DFT results

| formula | symmetry | method | remark | energy of mixing from Cs2NaCoF6 and Cs2LiCoF6 in the R-3m structure [meV/atom] |
|---|---|---|---|---|
| Cs4NaLiCo2F12 | R3m, no. 160 | PBE+U | doubtful: it includes the strain energy of another functional's geometry | 0.320 |